Computed values

amorphous mixed oxide of indium, gallium and zinc in the atomic proportions 2:1:1, hydroxyl's O at interstitial H (charge -1; with two electrons trapped on metals) by HSE06 ΔSCF on r2SCAN geometries (remark: a learned potential made the glass; most sites may ionize in a larger cell; some sites aren't minima in HSE06; most sites include a lasting rearrangement of the glass; most sites are probably less stable than at charge +1) => scatter (1σ) of the core-level O 1s binding-energy shift (over 33 sites) 0.59 eV
amorphous InGaO_x (In/Ga = 1/1), O atom (bonded to 1 In and 2 Ga; 3.82 Å from the defect) at an O vacancy (charge 0; the missing O was bonded to 1 In and 2 Ga; nearest metals Ga at 1.5 Å, Ga at 1.7 Å, In at 2.3 Å, In at 3.5 Å and In at 3.6 Å) by LAK on r2SCAN geometries (remark: such values missed their lab check; a learned potential made the glass) => quadrupole coupling C_Q of ¹⁷O 3.94 MHz
amorphous Si2N2O surface bearing 1.7 NH2 groups, 3.4 OH groups and 3.4 NH groups per square nanometer, etch step (*N)(*O)2SiF + HCl(g) → (*N)(*O)SiClF + *OH (HCl breaking the Si-O back bond), reactive Si (initial bond lengths to F, O, O, N of 1.59, 1.62, 1.62, 1.70 Å), scission of the 1.62 Å bond, 1.18 nm² supercell by r2SCAN+rVV10 (remark: this method missed its lab check on barriers; a proton is already shared or passed in the adsorbed state; its edge-sharing tetrahedra may be unusually reactive; one patch of a glass that a learned potential made; one site of one small amorphous model; the surface is metastable, as it has a lower form) => activation barrier (from the adsorbed state) 1.30 eV
La-substituted polar orthorhombic Hf0.25Zr0.75O2 with La on 6.25% of cation sites and 1.56% of the O sites vacant to compensate it, cell and ions relaxed to zero stress, single Zr23Hf7La2O63 SQS cell, single-domain state, 1 along the long axis, 3 along P measured from the fluorite phase by DFT (PBEsol) (remark: not checked against measurements) => elastic constant C11 338 GPa, elastic constant C22 346 GPa, elastic constant C33 346 GPa, elastic constant C23 120 GPa, elastic constant C13 109 GPa, elastic constant C12 135 GPa
cubic (zinc blende) Al0.67Sc0.33N with 8.33% cation substitution by Hf and 8.33% anion substitution by C, zero pressure, one Al28Sc16Hf4C4N44 SQS by HSE06 on r2SCAN+rVV10 geometries (remark: not checked against measurements) => highest filled level relative to the wurtzite phase's (aligned at the anions) -0.10 eV, lowest empty level relative to the wurtzite phase's (aligned at the anions) -0.73 eV
molybdenum disilicide (I4/mmm), substitutional zirconium on the molybdenum site by r2SCAN meta-GGA => Bader charge of Zr 1.17 e, magnetic moment of Zr 0 μB, shortest Zr-Si distance 2.64 Å, shortest Zr-Mo distance 3.23 Å
β-Ga2O3 (C2/m), Ag on Ga's site, charge 0, spin 1, on the Ga site with 6 O at a mean 2.00 Å, about Cs symmetry, nucleus: O with 2 Ga at 1.83 to 1.93 Å and 1 Ag at 2.11 Å, 2.11 Å from the atom with the most spin, mean of 2 alike by HSE06 hybrid DFT => principal ¹⁷O hyperfine value (smallest in size) -14.7 MHz, principal ¹⁷O hyperfine value (middle in size) -14.9 MHz, principal ¹⁷O hyperfine value (largest in size) -73.7 MHz, core-polarization part of the isotropic ¹⁷O hyperfine coupling 16.3 MHz
the gas-phase protolysis Al(CH3CH(CH3)O)(CH3O)(CH3) + CH3OH → Al(CH3CH(CH3)O)(CH3O)2 + CH4 by ωB97M-V//ωB97X-D3(BJ) (remark: this method missed its lab check on activation energies) => activation enthalpy at 298 K (from separated reactants, singlet path) -12.0 kJ/mol
distorted cubic TaN(100) without adsorbates, surface Ta atom (bonded to 5 N, and to O of the adsorbate; 0.4 Å below the adsorbate-free surface's top heavy atom; one of 2 alike) beside intact adsorbed O3, θ = 0.65 nm⁻² by r2SCAN ΔSCF on r2SCAN+rVV10 geometries (remark: its lab check passed, but had no case like this; the thin slab distorts; the surface is metastable, as it has a lower form; the slab is probably too thin, so it may be 0.4 eV off; at best metastable, as a reacted form is lower) => core-level Ta 4f7/2 binding-energy shift (relative to the substrate's own line) -0.02 eV, initial-state part of the Ta 4f7/2 shift (relative to the substrate's own line) -0.29 eV, final-state (screening) part of the Ta 4f7/2 shift (relative to the substrate's own line) 0.27 eV
complex of Nb(CH3)3Cl2 with atomic oxygen that precedes the gas-phase abstraction yielding Nb(CH2)(CH3)2Cl2 and OH, spin triplet by ωB97M-V//ωB97X-D3(BJ) (remark: not checked against measurements) => enthalpy at 298 K relative to the separated reactants -294.8 kJ/mol
wurtzite AlN (P63mc), C on N's site next to C on N's site, charge +4, Cs symmetry, atom: one of the defect's two C, with 1 C and 2 Al as neighbours by r2SCAN meta-GGA => on-site force constant (stiffest axis, with all other atoms held) 75.0 eV/Å², on-site force constant (middle axis, with all other atoms held) 12.3 eV/Å², on-site force constant (softest axis, with all other atoms held) 2.75 eV/Å²
all-amorphous HfO2-on-InGaZn4O7 stack, Hf atom (bonded to 6 O at 2.02 to 2.35 Å and 1 F at 2.17 Å; bonded to the added F; 2.9 Å into the amorphous HfO2 from the interface) at an O vacancy with added F (charge +1; 1.8 Å into the amorphous HfO2 from the interface) in a stack by HSE06 ΔSCF (remark: atoms' shifts narrowly missed their lab check; one small model of the interface; the frozen core made Hf's shifts 21% too large in test molecules) => core-level Hf 4f binding-energy shift (relative to the same atom without the defect) 0.47 eV
single Cu atom adsorbed on a pseudomorphic Co bilayer on Rh(111) by DFT (PBEsol) (remark: the added element's arrangement is assumed) => distance to the nearest Co atom (at the easiest hop's saddle) 2.29 Å, height above the clean surface's outermost atom (at the easiest hop's saddle) 1.67 Å, Bader charge (at the easiest hop's saddle) -0.08 e, magnitude of its Hirshfeld spin moment (at the easiest hop's saddle) 0.06 μB
N2O* dissociation to N2* and O* on the PhEt-covered Ru(0001) surface (1.3 PhEt/nm²), 1.59 nm² cell, PhEt: ethylbenzene by optB88-vdW//rev-vdW-DF2 (remark: the same calculation in rev-vdW-DF2 missed its lab check on clean surfaces' barriers; the clean surface's value is doubtful; the clean surface's cell may differ in width) => energy of the transition state less that on the clean surface, both relative to the gas -0.16 eV
OH-terminated α-cristobalite SiO2(101) with 4.9 OH nm⁻² as single silanols, reaction O-GaMe2* + N2O → O-GaMe(OMe)* + N2 (oxidant's insertion; following O-H* + GaMe3 → O-GaMe2* + CH4; the grafted Ga is bonded to one O and one OH of the surface), in-plane supercell area of 1.63 nm² by transition-state theory on HSE06-D3(BJ)//r2SCAN+rVV10 with a ωB97M-V cluster correction (remark: not checked against measurements) => log10 of the rate of crossing the barrier in s⁻¹ (from the gas at 1 Torr, per free site, 100 °C) -23.0, log10 of the rate of crossing the barrier in s⁻¹ (from the gas at 1 Torr, per free site, 200 °C) -17.5, log10 of the rate of crossing the barrier in s⁻¹ (from the gas at 1 Torr, per free site, 300 °C) -13.9, log10 of the rate of crossing the barrier in s⁻¹ (from the gas at 1 Torr, per free site, 400 °C) -11.3, log10 of the rate constant of crossing the barrier in s⁻¹ (from the adsorbed state, 100 °C) -16.3, log10 of the rate constant of crossing the barrier in s⁻¹ (from the adsorbed state, 200 °C) -10.2
Si30C10O55H30 supercell representing OSG (SiCOH) with 1 terminal methyl per 3 Si, one HCl molecule, at the limiting aperture of a single model cell, centered 1.07 Å from the closest atom of the undeformed glass, with a nearest contact of 1.76 Å from diffusant H to network O by transition-state theory on r2SCAN+rVV10 (remark: not checked against measurements; the glass is a bond-switching model; may hold only below about 10^5 Pa; one of the path's saddles is unconfirmed, so the barrier may be too low; the top is approximate, as no saddle converged; uncertain by an order of magnitude or more; a real film may be far more permeable) => log10 of the permeability in mol/(m s Pa) (that cell's, dilute gas, 25 °C) -20.1